Task: estimate the rev-vdW-DF2 result for atomic O adsorbed on Ru(0001) precovered with 2.9 tmm per nm² (1.02 nm² cell, tmm: trimethylenemethane).
Answer: shortest bond from adsorbate O to surface Ru 1.98 Å

Task: estimate the r2SCAN+rVV10 result for trifluoroacetylacetone (enol) adsorbed on bare RuAl(110) (associative (non-dissociative) adsorption at 1.00 nm⁻²).
Answer: shortest bond from adsorbate O to surface Ru 2.24 Å, shortest bond from adsorbate C to surface Ru 2.13 Å and shortest bond from adsorbate O to surface Al 1.85 Å

Q: What does r2SCAN+rVV10 give for BuPO3H2 adsorbed on bare RuO2(110) (associative (non-dissociative) adsorption at 0.85 nm⁻²) (remark: the slab's magnetism is unchecked; the slab's magnetism is probably much exaggerated; at best metastable, as a reacted form is lower in r2SCAN+rVV10)?
A: The shortest bond from adsorbate O to surface Ru is 2.06 Å, the shortest hydrogen bond (O-H···O, from the adsorbate's H to the acceptor) is 1.41 Å, the largest change in O-H bond length on adsorption is 0.098 Å, the largest change in P-O bond length on adsorption is -0.058 Å and the largest change in C-H bond length on adsorption is 0.020 Å.